Task: estimate the DFT-PBEsol result for Al2CdTe4 (I422, tetragonal) (remark: without LO-TO splitting).
Answer: ω_max(Γ) 332 cm^-1

Q: What does hybrid DFT (HSE06) give for La3Zn2Ga (P4/mmm) (-1.5% biaxial strain in the (100) plane) (remark: without LO-TO splitting)?
A: The ω_max(Γ) is 121 cm^-1.